Simulation summary

Q: What does r2SCAN give for an O atom (bonded to 1 In and 2 Ga; 3.78 Å from the defect) at interstitial H (charge -1; as H on metal; nearest metals Zn at 1.7 Å, In at 1.8 Å, Zn at 2.8 Å, In at 2.8 Å and Ga at 2.9 Å) in non-crystalline InGaZnO₄ (remark: not checked against measurements; a learned potential made the glass; usually not the lowest form at this charge; without the cell's charged background, about 0.2 eV higher per unit of positive charge; with the core hole its sign may differ)?
A: The initial-state O 1s binding-energy shift (relative to its element's mean in the defect-free film) is -0.04 eV and the initial-state O 1s binding-energy shift (relative to the same atom without the defect) is 0.09 eV.